With HSE06, we obtain for V_N + F near the SiO2/GaN(1-100) interface (z = 0.5 Å into GaN, with z = 0 at interface 1) (remark: one site in one model; the defect moves or rebonds away from this site; includes a wider rearrangement of the stack; not checked against measurements) a ΔE(passivation) with F2 molecules as the source or sink of atoms, for εF at midgap in GaN (negative values exothermic) of -3.17 eV and an energy of passivation by HF with release of 1/2 H2 (exothermic if negative), Fermi level at mid-gap of GaN of -0.26 eV.
With HSE06, we obtain for an O vacancy with added F near the interface of orthorhombic Hf0.5Zr0.5O2(100) on amorphous SiO2 (3.0 Å deep in the o-phase Hf0.5Zr0.5O2, relative to interface 1) (remark: one site in one model; a nearby site is lower; a lower state of another sort isn't counted; not checked against measurements) a ΔE_pass vs. F2 molecules (exothermic < 0), EF at midgap of o-Hf0.5Zr0.5O2 of -4.75 eV and a passivation reaction energy (negative if exothermic) from HF, releasing 1/2 H2 (Fermi level at mid-gap of orthorhombic Hf0.5Zr0.5O2) of -1.84 eV.